{"compound": "amorphous InGaZnO4 (cooled at 270 K/ps)", "system": "O atom (bonded to 3 Ga at 1.83 to 2.08 Å), defect-free, quenched sample 5", "method": "r²SCAN", "remark": "such values missed their lab check; a learned potential made the glass", "quadrupole coupling C_Q of ¹⁷O [MHz]": 3.92, "field-gradient asymmetry η": 0.75}